Simulation summary

1. hexagonal YSbTe$_4$ [P-6m2, #187]: SevenNet-0 (machine-learned potential) (remark: doubtful: it includes the strain energy of another functional's geometry) formation energy -0.5 eV per atom
2. SrLaFe2O6 [P4/mmm]: DFT-PBEsol formation energy -2.4 eV per atom
3. BaCdSb2 [I4/mmm]: DFT-PBE formation energy -0.6 eV per atom
4. Rb2MoPAs [Immm]: DFT-PBEsol formation energy 0.1 eV per atom
5. monoclinic ZrNbPd$_2$Si$_4$ [Pm, #6]: DFT-PBEsol formation energy -0.5 eV per atom
6. tetragonal Zn$_2$HfZrO$_6$ [P4/mmm, #123]: r²SCAN+rVV10 (remark: doubtful: it includes the strain energy of another functional's geometry) formation energy -2.1 eV per atom
7. AgAuSn6Bi2 [C2]: DFT-PBE (remark: doubtful: it includes the strain energy of another functional's geometry) formation energy 0.1 eV per atom
8. trigonal Rb$_5$Ag$_3$ [P3m1, #156]: r²SCAN+D4 (remark: doubtful: it includes the strain energy of another functional's geometry) formation energy 0.2 eV per atom
9. hexagonal WReS$_4$ [P-6m2, #187]: rev-vdW-DF2 formation energy -0.7 eV per atom
10. rhombohedral SnPb$_2$Sb$_2$Te$_6$ [R3m, #160]: PET-OMat-S (machine-learned potential) (remark: doubtful: it includes the strain energy of another functional's geometry) formation energy -0.2 eV per atom
11. monoclinic Ag$_5$CuSn$_2$ [Pm, #6]: DFT-PBE (remark: doubtful: it includes the strain energy of another functional's geometry) formation energy 0.0 eV per atom
12. Cd2SSe [Cm]: DFT-PBEsol formation energy -0.6 eV per atom
13. cubic CSiO$_4$ [F-43m, #216]: PW91 formation energy -1.6 eV per atom
14. orthorhombic PbSrHf$_2$O$_6$ [Amm2, #38]: DFT-r2SCAN (remark: doubtful: it includes the strain energy of another functional's geometry) formation energy -3.2 eV per atom
15. rhombohedral CSi$_3$ [R3m, #160]: MACE-MPA-0 (machine-learned potential) formation energy 0.2 eV per atom
16. tetragonal Pb$_2$ZrSnO$_6$ [I4mm, #107]: SevenNet-0 (machine-learned potential) formation energy -2.0 eV per atom